{"compound": "InGaAlP3", "space_group": "Cc", "system": "(010) surface, 17.8 Å film", "method": "HISS", "EA [eV]": 3.87}
{"compound": "Bi2S2Te", "space_group": "R-3m", "system": "two-dimensional crystal, 1 layer", "method": "HISS+SOC", "EA [eV]": 5.77}
{"compound": "Rb2NiH4", "space_group": "I4/mmm", "system": "(100) face, 11.7 Å film", "method": "HSE", "EA [eV]": 1.55}
{"compound": "SrSnF6", "space_group": "Fm-3m", "system": "(001) face, 13.1 Å film", "method": "r2SCAN+D3(BJ)", "EA [eV]": 3.24}
{"compound": "RbKMgH4", "space_group": "I4mm", "system": "(100) surface, 10.1 Å film", "method": "r²SCAN", "EA [eV]": 0.53}
{"compound": "MgInBr3", "space_group": "Pnma", "system": "(010) face, 7.8 Å film", "method": "HSEsol", "EA [eV]": 2.81}
{"compound": "SrCaO2", "space_group": "P4/mmm", "system": "(110) face, 7.4 Å film", "method": "r²SCAN", "EA [eV]": 0.86}
{"compound": "C2N2H5Cl", "space_group": "Cmc21", "system": "sheet, 1 layer", "method": "TASK", "remark": "doubtful", "EA [eV]": 1.78}
{"compound": "InGa4P5", "space_group": "R3m", "system": "(11-20) face, 7.8 Å film", "method": "GGA-PBEsol", "EA [eV]": 4.17}
{"compound": "Ba3IrO6", "space_group": "C2/m", "system": "(010) face, 12.0 Å film", "method": "HSE", "remark": "not the ground state", "EA [eV]": 3.14}
{"compound": "Ag2TeO3", "space_group": "P21/c", "system": "(001) face, 7.2 Å film", "method": "GGA-PBEsol", "EA [eV]": 3.60}
{"compound": "Ba2InPbP", "system": "film with its surfaces parallel to the (010) planes, about 10 Å thick (on the ordered crystal's own axes)", "method": "HSEsol", "remark": "doubtful: this k-mesh is coarse for a metal", "EA [eV]": 3.03}